Simulation summary

BeRb2Po2 [Ibam, No. 72] by r2SCAN+rVV10 -> average electron effective mass 0.19 m_e